Calculated properties

r2SCAN meta-GGA predicts that Ca substituting for Hf in Co2HfSi2 (I4/mmm) (1 in 5) has a substitution energy E_sub of 0.97 eV.

PBEsol+D3(BJ) predicts that mercury replacing indium (next to 3 As and 1 P) in ordered In0.8Ga0.2P0.4As0.6 (C2) (1 in 12) (remark: doubtful: it includes the strain energy of another functional's geometry) has a substitution energy E_sub of 1.24 eV.

MACE-MPA-0 (machine-learned potential) gives magnesium replacing mercury in Hg2Rh (P4/mmm) (1 in 16) a substitution energy E_sub of -0.86 eV.

DFT (PBEsol) predicts that indium replacing germanium in GeIr2LaSn (P4/nmm) (1 in 8) has a substitution energy E_sub of 1.05 eV.

DFT (PBEsol) gives Zr substituting for Ba in BaTa4O6 (P4/mmm) (1 in 4) a substitution energy E_sub of 4.31 eV.

PET-OMat-S (machine-learned potential) gives tantalum replacing hafnium in Cu4HfSc5 (P4/mmm) (1 in 4) a substitution energy E_sub of 0.37 eV.

DFT-LDA gives cadmium replacing gold in AuNi2Sn4 (R-3m) (1 in 4) (remark: doubtful: it includes the strain energy of another functional's geometry) a substitution energy E_sub of 0.67 eV.

HSE06 hybrid DFT gives scandium replacing hafnium in AlAuHfNi (P-3m1) (1 in 8) a substitution energy E_sub of -0.52 eV.

HSE06 hybrid DFT gives titanium replacing vanadium (5-fold site) in N3V4 (I4/mmm) (1 in 20) (remark: doubtful: it includes the strain energy of another functional's geometry) a substitution energy E_sub of -1.19 eV.

r2SCAN meta-GGA gives Zr substituting for Ti (next to 2 Al, 12 Co and 2 Ti) in Ti2TaCo8Al (Pmm2) (1 in 4) (remark: doubtful) a substitution energy E_sub of -0.06 eV.

r2SCAN meta-GGA predicts that mercury replacing antimony (3-fold site) in stibnite S3Sb2 (1 in 16) (remark: doubtful: it includes the strain energy of another functional's geometry) has a substitution energy E_sub of 1.53 eV.

BEEF-vdW gives Zn substituting for Si in HfNi2Si2 (I4/mmm) (1 in 10) a substitution energy E_sub of 1.59 eV.